Computed values

* Cs$_{2}$O$_{6}$SeW (space group Pnma), temperature: 300: Boltzmann equation in the hybrid HSE06 average phonon broadening relative to mode frequency at 300 K from the BTE with the HSE06 hybrid functional 10.16 %
* B$_{2}$K$_{2}$S$_{5}$ (space group Pbcn), temperature: 300: Boltzmann equation in the hybrid HSE06 average phonon broadening relative to mode frequency at 300 K from the BTE with the HSE06 hybrid functional 14.55 %
* calcium metavanadate (space group C2/c), temperature: 300: Boltzmann equation in the hybrid HSE06 average phonon broadening relative to mode frequency at 300 K from the BTE with the HSE06 hybrid functional 8.95 %
* MnN$_{3}$SnZn (space group C222), temperature: 300: Boltzmann equation in the hybrid HSE06 average phonon broadening relative to mode frequency at 300 K from the BTE with the HSE06 hybrid functional 0.86 %, off-diagonal share of the lattice thermal conductivity at 300 K in an HSE06 BTE calculation 0.94 %
* Mg3VO4 (space group Pm-3m), temperature: 300: Boltzmann equation in the hybrid HSE06 average phonon broadening relative to mode frequency at 300 K from the BTE with the HSE06 hybrid functional 0.73 %, off-diagonal share of the lattice thermal conductivity at 300 K in an HSE06 BTE calculation 1.38 %
* nickel(II) chlorate (space group P2$_{1}$/c), temperature: 300: Boltzmann equation in the hybrid HSE06 average phonon broadening relative to mode frequency at 300 K from the BTE with the HSE06 hybrid functional 3.68 %, off-diagonal share of the lattice thermal conductivity at 300 K in an HSE06 BTE calculation 14.22 %
* Mg$_{6}$Mn$_{2}$Ni$_{3}$O$_{12}$ (space group C2), temperature: 300: Boltzmann equation in the hybrid HSE06 average phonon broadening relative to mode frequency at 300 K from the BTE with the HSE06 hybrid functional 1.58 %, off-diagonal share of the lattice thermal conductivity at 300 K in an HSE06 BTE calculation 8.19 %
* NiO$_{5}$Pd$_{4}$ (space group P4$_{2}$/m), temperature: 300: Boltzmann equation in the hybrid HSE06 average phonon broadening relative to mode frequency at 300 K from the BTE with the HSE06 hybrid functional 0.42 %, off-diagonal share of the lattice thermal conductivity at 300 K in an HSE06 BTE calculation 0.51 %